Calculated properties

vdW-DF-C09 run on HP1-S2Si (P2_1/c, No. 14), -1.2% uniaxial strain along [001] finished: electron band mass = 0.51 mₑ
DFT-PBEsol run on Ca2GeS3 (C2/c, No. 15) finished: electron band mass = 0.56 mₑ